Ca2TaN3 [C2/c] was studied in DFT-LDA, where its volume per atom equals 14.7 Å3/atom.